First-principles data

| formula | space group | case | theory | DOS within ~0.2 eV of EF [states/eV per atom] | DOS spin polarization near EF [%] | maximum site-projected spin moment [μ_B] |
|---|---|---|---|---|---|---|
| monoclinic BaRuCoO5 (010) | C2/c, #15 | 9.3 Å thick film | DFT-PBEsol | 0.537 | -55.80 | 2.368 |